Compound	Space group	Case	Method	E_vac − E_CBM [eV]
Zn6TeS2Se3	C2	(100) surface, 17.9 Å film	PBEsol	3.95